{"formula": "LiSr8Cu3(AsO4)7(SO4)", "sg": "Pm", "xc": "r2SCAN+U", "theoretical bandgap [eV]": 1.84}
{"formula": "Rh2O3(II)-type In2O3", "xc": "DFT-HSE06", "theoretical bandgap [eV]": 2.48, "experiment": "In2O3 (Ia-3): band gap = 2.6 eV (298 K, indirect)"}
{"formula": "Hf22TaNbO24N16", "sg": "Pm, monoclinic", "xc": "r2SCANh", "theoretical bandgap [eV]": 1.49}
{"formula": "NaAlO2", "sg": "Pnma", "xc": "DFT-HSE06", "theoretical bandgap [eV]": 5.40}